According to DFT (PBEsol), Mg3Pb5S8 [R3m] has a direction-averaged hole mass mh (harmonic mean) of 1.159 mₑ.

According to rVV10, cubic krypton [Im-3m] (remark: doubtful) has a direction-averaged hole mass mh (harmonic mean) of 1.647 mₑ.

According to WC, tetragonal CsMg2Cd2As3 [P-4m2] has a direction-averaged hole mass mh (harmonic mean) of 0.239 mₑ.

At the DFT-LDA level, rhombohedral Sr2HfPbO6 [R3] (remark: doubtful) shows a direction-averaged hole mass mh (harmonic mean) of 1.165 mₑ.

According to rev-vdW-DF2, triclinic PN2Cl5 [P1] (P = 1.5 GPa) has a direction-averaged hole mass mh (harmonic mean) of 2.892 mₑ.

At the r2SCAN meta-GGA level, tetragonal PbGe2SeTe2 [I4/mmm] shows a direction-averaged hole mass mh (harmonic mean) of 0.066 mₑ.

According to DFT (PBEsol), Cs4CdZnGe2 [C2/m] has a direction-averaged hole mass mh (harmonic mean) of 0.424 mₑ.

At the DFT (PBEsol) level, monoclinic ordered Si0.5Ge0.5 [Cm] (remark: doubtful: the gap is so narrow that the bands may be inverted) shows a direction-averaged hole mass mh (harmonic mean) of 0.231 mₑ.

At the DFT (PBEsol) level, trigonal Sr2MgSe3 [P-3m1] shows a direction-averaged hole mass mh (harmonic mean) of 0.371 mₑ, a polycrystalline shear modulus in the Voigt-Reuss-Hill approximation of 28.44 GPa, a Young's modulus (Voigt–Reuss–Hill average) of 71.87 GPa, a c11 of 82.82 GPa and a c12 of 33.50 GPa.

According to rev-vdW-DF2, trigonal AgGaP2Se6 [P-31c] (ε_biax = +0.5% in the (0001) plane) (remark: doubtful) has a direction-averaged hole mass mh (harmonic mean) of 1.019 mₑ.

According to MS0, tetragonal CdInGaGeN4 [I-4] has a direction-averaged hole mass mh (harmonic mean) of 0.233 mₑ.

According to SCAN, CsZn2I5 [C2] (remark: doubtful) has a direction-averaged hole mass mh (harmonic mean) of 1.027 mₑ.

According to rev-vdW-DF2, trigonal HfSnPtS6 [P-31m] has a direction-averaged hole mass mh (harmonic mean) of 1.041 mₑ and an energy relative to the P312 ordering of -43.35 meV atom⁻¹.

At the r2SCAN meta-GGA level, RaAgSCl [P4/nmm] shows a direction-averaged hole mass mh (harmonic mean) of 1.519 mₑ, a polycrystalline shear modulus in the Voigt-Reuss-Hill approximation of 14.54 GPa, a Young's modulus (Voigt–Reuss–Hill average) of 39.05 GPa, a c11 of 58.82 GPa and a c12 of 29.45 GPa.

At the r2SCAN meta-GGA level, tetragonal Mg2CdZn2Te5 [I-4m2] shows a direction-averaged hole mass mh (harmonic mean) of 0.351 mₑ.

According to LAK, rhombohedral Sc2InSbO6 [R3] has a direction-averaged hole mass mh (harmonic mean) of 2.526 mₑ.